Computed values

BaMn₄As₂Te₂ (#139); r2SCAN+rVV10; heat of formation: -0.80 eV atom⁻¹
C₁₃H₂ (#2); r2SCAN+rVV10; ρ: 2.00 g/cc; cohesion energy: 6.98 eV atom⁻¹
Rb₂PaCl₆ (#225); HSEsol; calculated band-gap energy: 3.27 eV
FeNb2O7 (P1); r2SCAN+U+rVV10; ρ: 4.43 g/cc; ΔE vs. competing phases: 142 meV/atom
Cu₂Hg₂SiSe₅ (#20); r2SCAN+rVV10; net spin moment: 0.00 μB/atom
Mg3Pd3In3Sb8 (R3m), no spin; r2SCAN+rVV10; mean atomic volume: 26.6 Å^3/atom
SrYMnFeO₆ (#146); r2SCAN+U; heat of formation: -2.68 eV atom⁻¹
NaBrO3 (R3c); diffusion Monte Carlo on cohesion (with LDA's fixed nodes); atomisation energy per atom calculated with diffusion QMC: 2.64 eV atom⁻¹